DFT results

## H$_2$O(ads) → OH(ads) + H(ads) on Ru(10-15) at an O precoverage of 13.3 nm⁻², in-plane cell area 1.35 nm²
rev-vdW-DF2 results
remark: the barrier may be too high, as the path starts above the reactants' lowest state; the layer rearranges into a higher form than its reference, and a lower one may exist; the search may have missed a lower arrangement of the layer
breaking O-H bond distance at the TS: 1.63 Å
imaginary frequency of the transition state (magnitude, rigid slab): 911 cm-1
q$_{Bader}$(ads) at the TS: -0.34 e
ZPE correction to E$_a$,fwd: -0.23 eV

## decomposition of surface-bound CHOH to surface-bound HCO and hydrogen adatom on Mo(110)
rev-vdW-DF2 results
breaking O-H bond distance at the TS: 1.26 Å
imaginary frequency of the transition state (magnitude, rigid slab): 1440 cm-1
q$_{Bader}$(ads) at the TS: -0.99 e
ZPE correction to E$_a$,fwd: -0.20 eV